ordered Hf0.5Zr0.5Al2 (No. 164) | r²SCAN | mean atomic volume: 17 Å^3/atom
LaWMo3N5 (P4mm) | r²SCAN | elastic shear modulus: 174 GPa | elastic modulus: 424 GPa
Y2BrCl5 (P21/m) | r2SCAN+rVV10 | theoretical density: 3.72 g/cm3 | energy relative to competing phases: 33 meV per atom | cohesive energy Ec: 4.66 eV per atom
B11 ZrAg (P4/nmm) | r²SCAN | theoretical density: 8.26 g/cm3 | cohesive energy Ec: 4.40 eV per atom | electronic density of states at the Fermi level N(EF): 0.55 per eV per atom